MnV3Zr2 (space group No. 166)
functional: r²SCAN
resistivity times mean free path along worst axis: 17.8 ×10⁻¹⁶ Ω m²
spin polarisation of current: -5 %

GaCuV2 (space group No. 47)
functional: r²SCAN
resistivity times mean free path along worst axis: 22.7 ×10⁻¹⁶ Ω m²

ZnFeP2O8 (space group No. 11)
functional: r²SCAN+U
resistivity times mean free path along worst axis: 487 ×10⁻¹⁶ Ω m²
spin polarisation of current: 100 %

Au8InSb4 (space group P-1)
functional: r²SCAN
resistivity times mean free path along worst axis: 24.0 ×10⁻¹⁶ Ω m²

Nb4CAs2 (space group Pbam)
functional: r²SCAN
resistivity times mean free path along worst axis: 23.4 ×10⁻¹⁶ Ω m²

MgAg2SbSe4 (space group No. 82)
functional: r²SCAN+rVV10
resistivity times mean free path along worst axis: 161 ×10⁻¹⁶ Ω m²
spin polarisation of current: -16 %

Sc2PdAgGa4 (space group Amm2)
functional: r²SCAN
resistivity times mean free path along worst axis: 44.6 ×10⁻¹⁶ Ω m²

Zn4Pt3Ni2 (space group No. 12)
functional: r²SCAN
resistivity times mean free path along worst axis: 15.9 ×10⁻¹⁶ Ω m²

Al2ZnPt5 (space group No. 65)
functional: r²SCAN
resistivity times mean free path along worst axis: 37.5 ×10⁻¹⁶ Ω m²

AlGaAu2Ca (space group No. 129)
functional: r²SCAN
resistivity times mean free path along worst axis: 50.3 ×10⁻¹⁶ Ω m²

NbFeB (space group P-62m)
functional: r²SCAN
resistivity times mean free path along worst axis: 36.5 ×10⁻¹⁶ Ω m²
spin polarisation of current: -13 %

Sc8SiSe4S3 (space group No. 166)
functional: r²SCAN
resistivity times mean free path along worst axis: 28.7 ×10⁻¹⁶ Ω m²

Mg2LaSb2 (space group No. 164)
functional: r²SCAN+rVV10
resistivity times mean free path along worst axis: 247 ×10⁻¹⁶ Ω m²

Mg3Pd2Au (space group P4/mmm)
functional: r²SCAN
resistivity times mean free path along worst axis: 10.8 ×10⁻¹⁶ Ω m²

GdY2Mg3Ru2Pt (space group Amm2)
functional: r²SCAN
resistivity times mean free path along worst axis: 76.3 ×10⁻¹⁶ Ω m²

Y2MgAu4Si3 (space group P-4m2)
functional: r²SCAN
resistivity times mean free path along worst axis: 24.9 ×10⁻¹⁶ Ω m²